{"formula": "MnFeGa2", "sg": "Pmmm", "xc": "r2SCAN meta-GGA", "ρ [g/cm^3]": 7.72, "energy relative to the most stable decomposition products [meV/atom]": 12, "E_coh [eV per atom]": 3.56, "DOS at the Fermi level [per eV per atom]": 0.28}
{"formula": "La5Ru3In2", "sg": "I213", "xc": "r2SCAN meta-GGA", "ρ [g/cm^3]": 7.84, "E_coh [eV per atom]": 4.80, "DOS at the Fermi level [per eV per atom]": 0.771}